HfTe₅ (No. 63), -4.5% strain along the [100] axis, no transverse cell relaxation
functional: rev-vdW-DF2
stress along the uniaxial loading direction (positive for tension): -3.729 GPa

Bi₂SbTe₃ (No. 164), -4.5% strain along the [0001] axis, no transverse cell relaxation
functional: r²SCAN+D3(BJ)
stress along the uniaxial loading direction (positive for tension): -2.185 GPa

Al₃GaLa₂Pd₄ (No. 115), -3.6% [001] uniaxial strain
functional: HSE06
stress along the uniaxial loading direction (positive for tension): -3.161 GPa

AlPd₂Sn (No. 14), -2.4% strain along the [001] axis, no transverse cell relaxation
functional: r²SCAN+D3(BJ)-ATM
stress along the uniaxial loading direction (positive for tension): -5.035 GPa

AlAsIn₄N₄ (No. 160), +1.2% [0001] uniaxial strain
functional: r2SCAN
stress along the uniaxial loading direction (positive for tension): 2.474 GPa

CuInSn6 (R-3), -3.6% uniaxial strain along [1-100]
functional: optB88-vdW
stress along the uniaxial loading direction (positive for tension): 0.340 GPa

Co₆PdPt (No. 123), +1.2% [110] uniaxial strain
functional: EAM (force field)
stress along the uniaxial loading direction (positive for tension): 1.830 GPa

Co2PtPd (P4/mmm), +0.5% uniaxial strain along [001]
functional: SevenNet-l3i5 (machine-learned potential)
stress along the uniaxial loading direction (positive for tension): 0.891 GPa